Simulation summary

With DD-r2SCANH+SOC, we obtain for Mg6Zn3HgS2Te8 (Cm) (+2% biaxial strain in the (100) plane, other dimensions held) a theoretical band gap of 1.75 eV.
With rev-vdW-DF2, we obtain for carbon diselenide (CSe2) (P4_2/mnm) (at 4.5 GPa) a CBM effective mass of 0.52 m0.
Calculations on Ba2CaNAs (P4/mmm) with B1WC yield an average volume per atom of 27.6 Å³ per atom.
Calculations on Ag6ZnGa (P4/mmm) with LDA yield a mean density of states in a window of roughly ±0.2 eV centred on E_F of 0.303 states/eV per atom.
With MACE-MPA-0 (machine-learned potential), we obtain for Au2CoSn (F-43m) a formation energy per atom of 0.16 eV/atom.
With LDA, we obtain for InAlPAs (P3m1) a CBM effective mass of 0.09 m0.
With r2SCAN, we obtain for W2Pd2AgAu (Imma) (at 12 GPa) a mean density of states in a window of roughly ±0.4 eV centred on E_F of 0.414 states/eV per atom.
With PBEsol, we obtain for Co3Cu3Sn2 (Pmmm) a lattice parameter a of 3.764 angstrom, a unit-cell parameter b of 3.780 angstrom, a length of lattice vector c of 7.234 angstrom, a crystal density of 9.758 g cm⁻³, a ⟨d_NN⟩ of 2.607 angstrom and a minimum first-shell distance around Sn of 2.606 angstrom.
With HSE06, we obtain for CsAsCl6 (F-43m) an incompressibility of 4 GPa.
With PET-OMAD-S (machine-learned potential), we obtain for PbMg2Se2Te (Immm) (remark: without LO-TO splitting) a highest Γ-point phonon frequency of 242 1/cm.
With r2SCAN, we obtain for BaIrPtO6 (P312) ((0001) biaxial strain, ε = -0.5%) a total magnetic moment per atom of 0.33 Bohr magnetons per atom.
Calculations on BaPdAuGa (R3m) with SevenNet-0 (machine-learned potential) yield an incompressibility of 57 GPa.
With PBEsol, we obtain for θ-alumina (C2/m) (strained +3.38% in shear between [100] and [010]) a harmonic mean of the directional hole effective masses of 4.248 m0, an E_strained − E_unstrained of 4.049 meV atom⁻¹ and a shear stress component of 4.070 GPa.
With r2SCAN, we obtain for AlGaS2Te (Imm2) an average volume per atom of 25.8 Å³ per atom.
Calculations on MgZr3As (Pm-3m) with HSE06 yield a formation energy per atom of -0.16 eV/atom.
Calculations on EuF3 (P63/m) with r2SCAN yield a total magnetic moment per atom of 1.50 Bohr magnetons per atom.